Simulation summary

* AlPSeS2 (space group C2/m): HSE06+D3(BJ) energy of mixing from AlPSe3 and AlPS3 in the C2/m structure 32.44 meV/atom